{"compound": "homogeneous gas reaction in which RhCl(PF3) oxidatively adds H2O to afford RhH(OH)Cl(PF3)", "method": "PW6B95-D3(BJ)//ωB97X-D3(BJ)", "remark": "the same calculation in ωB97M-V missed its lab check on activation energies", "298 K activation enthalpy for the triplet channel measured from the separated-reactant asymptote [kJ mol⁻¹]": 135.6}
{"compound": "monoclinic ZrO2", "space_group": "P21/c", "system": "As on Zr's site, charge 0, spin 1/2, about C1 symmetry, nucleus: O with 1 As at 1.79 Å and 2 Zr at 2.14 to 2.16 Å, 1.79 Å from the atom with the most spin", "method": "DD-PBE0 on HSE06 geometries", "remark": "this charge is never the stable one", "a_iso(¹⁷O) [MHz]": -1.01, "¹⁷O axial hyperfine parameter b with A∥ = a + 2b [MHz]": -7.10, "¹⁷O quadrupolar coupling constant CQ [MHz]": -5.40, "Voronoi spin population of the atom [electrons]": 0.037}
{"compound": "dissociation of adsorbed AlI2 into AlI* and I* on Al-terminated Al3Ti(110)", "method": "rev-vdW-DF2", "remark": "this method puts whole depositions too far uphill", "reaction energy with each species adsorbed separately [eV]": 0.30}
{"compound": "interstitial H at the asymmetric 52.2° grain boundary (3 -4 0)/(2 -11 10) (Σ75) in fcc Cu", "system": "site ranked 48 of 151 from the most stable by a learned potential, 1.04 solute atoms per nm²", "method": "DFT-PBEsol", "remark": "not checked against measurements", "segregation energy relative to the most stable bulk Cu site (negative = bound) [eV]": -0.07}
{"compound": "ScI3_ads + Al_ads → ScI2_ads + AlI_ads on (Al,Sc)-terminated Al3Sc(111)", "method": "harmonic transition-state theory on rev-vdW-DF2", "remark": "this method missed its lab check on barriers", "log10 of the forward reaction rate per site in s⁻¹ at unit coverages and 200 °C": 2.5, "log10 of the forward reaction rate per site in s⁻¹ at unit coverages and 300 °C": 4.2, "log10 of the forward reaction rate per site in s⁻¹ at unit coverages and 400 °C": 5.4, "log10 of the reverse rate coefficient in s⁻¹ per surface site at 300 °C, for unit coverages of the reacting species": 12.0}
{"compound": "gas-phase dissociative ionization e⁻ + TiEt → Ti⁺ + C2H5 + 2 e⁻", "method": "PBE0-D3(BJ)//ωB97X-D3(BJ)", "remark": "not checked against measurements", "thermodynamic energy threshold E_thr at 0 K [eV]": 8.62}
{"compound": "a-InGaZnO (In:Ga:Zn = 1:1:2)", "system": "O atom (bonded to 2 In and 2 Zn; 2.96 Å from the defect) at an O vacancy holding one H (charge -1; as H on metal; the missing O was bonded to 1 In and 2 Zn; nearest metals Zn at 1.9 Å, Zn at 2.3 Å, Zn at 2.9 Å, In at 2.9 Å and Zn at 3.3 Å)", "method": "HSE06 on r²SCAN geometries", "remark": "such values missed their lab check; a learned potential made the glass; it may ionize in a larger cell; metals trap two of the electrons, and in HSE06 such forms are almost never as stable as charge +1; includes a lasting rearrangement of the glass", "¹⁷O quadrupolar coupling constant C_Q [MHz]": 2.42}
{"compound": "a-In-Ga-O (cation ratio In:Ga = 3:1)", "system": "O atom (of a hydroxyl; neighbours Ga at 1.90 Å (which has 3 O), In at 2.09 Å (6 O); H at 0.972 Å; 0.97 Å from the defect) at interstitial H (charge -1; as a hydroxyl; nearest metals Ga at 2.5 Å, In at 2.6 Å, In at 2.9 Å, Ga at 3.0 Å and In at 3.1 Å)", "method": "DFT-r2SCAN", "remark": "not checked against measurements; a learned potential made the glass; metals trap two of the electrons, and in HSE06 such forms are almost never as stable as charge +1; without the cell's charged background, about 0.2 eV higher per unit of positive charge; with the core hole its sign may differ", "initial-state O 1s core-level binding energy shift relative to the O average in the defect-free film [eV]": 0.74, "initial-state contribution to the O 1s binding energy shift, referenced to the same atom with no defect present [eV]": 0.93}